At the PET-MAD-S 1.6+D3(BJ) (machine-learned potential) level, HHgCl3 (space group P-1, triclinic) shows a bulk modulus K of 10 GPa.
At the PBEsol+SOC level, MnCdTe2 (space group P-4m2) shows a net magnetization of 1.25 Bohr magnetons per atom.
At the PBEsol+D3 level, Mg2CdSTe2 (space group C222, orthorhombic) (remark: doubtful: it includes the strain energy of another functional's geometry) shows a formation energy per atom of -0.77 eV/atom.
At the PBEsol level, rock-salt tin antimonide shows a D(E) averaged from about 0.4 eV below to about 0.4 eV above E_F of 0.430 states/eV per atom.
At the LDA level, tantalum disulfide (space group R-3m, rhombohedral) (uniaxially strained by -2.4% along [1-100], zero transverse strain) shows a D(E) averaged from about 0.2 eV below to about 0.2 eV above E_F of 0.449 states/eV per atom, an average Fermi velocity of 5.728 10⁵ m/s, a strain energy of 6.573 meV per atom and a uniaxial stress (tension positive) of -4.644 GPa.
At the TPSS level, SnZnLi (space group F-43m, cubic) shows a volume per atom of 19.0 Å3/atom.
According to PBEsol, SrBaF2 (space group R-3m, rhombohedral) (biaxially strained by +3% in the (0001) plane, cell otherwise fixed) (remark: without LO-TO splitting) has a highest phonon wavenumber at q = 0 (without LO–TO splitting) of 269 1/cm.
At the HSE06 level, FeLa3Ge (space group P4mm, tetragonal) (constrained to the La3FeSn lattice) shows a D(E) averaged from about 0.2 eV below to about 0.2 eV above E_F of 0.401 states/eV per atom.
According to MACE-MPA-0 (machine-learned potential), GaAl3AsBi3 (space group P3m1, trigonal) has a formation energy per atom of 0.00 eV/atom.
According to HSE06, Ca4AsP11 (space group P1, triclinic) ((100) plane strained biaxially by +2%) has a theoretical minimum vertical band gap of 1.892 eV.
According to MACE-MPA-0 (machine-learned potential), CuCoHfSi2 (space group I-4m2, tetragonal) has a formation energy per atom of -0.57 eV/atom.
According to MACE-MPA-0 (machine-learned potential), Ag2HgSiSeTe3 (space group Cm) has a formation energy per atom of -0.17 eV/atom.